compound & case & theory & ionization potential [eV] \\
\hline
TiSe$_{2}$ & nanosheet, 180°-twisted bilayer, Se-on-Ti stacking & WC & 5.93 \\